crystal, symmetry, system, method, remark, EA [eV]
Cd2Hg2ZnS5, Imm2, "(100) surface, 4.1 Å film", rSCAN, -, 3.97
ordered ZnS0.5Se0.5 (11-20), R3m, film 7.8 angstroms in thickness, DFT-PBEsol, -, 3.70
TaVO5 (100), Pmn21, film 9.4 angstroms in thickness, HSEsol, -, 4.67
CaMgC2N4 (010), C2/m, film 6.9 angstroms in thickness, DFT-PBEsol, -, 1.70
ordered Sc0.5Ga0.5N (11-20), P3m1, film 10.2 angstroms in thickness, DFT-PBE, -, 2.49
ordered GaTe0.5Se0.5, R3m, "nanosheet, 1 layer thick", r²SCAN+D3(BJ), doubtful, 4.02
AgP2 (001), P21/c, film 7.1 angstroms in thickness, DFT-PBE, -, 5.06
beta-Ge3N4 (0001), -, film 7.8 angstroms in thickness, DFT-PBE, -, 5.31